Simulation summary

optB88-vdW//rev-vdW-DF2 run on Al(CH3CH(CH2)CH3)2 adsorbed on Al-terminated RuAl(100) (remark: the same calculation in rev-vdW-DF2 missed its lab check) finished: E_f [reference phases: Al(s), CH4(g), H2(g)] = 4.13 eV